compound	space group	theory	V/N [Å³ per atom]
Co6Al5Ga3	Pm	GGA-PBEsol	12.6